Computed values

| Crystal | Space group | Theory | Total (electronic + ionic) dielectric constant used for polaron modeling |
|---|---|---|---|
| Hg₂GeF₆ | P-1 | DFT (r2SCAN) | 8.1 |
| KScSeS | R-3m | r2SCAN+rVV10 | 13.0 |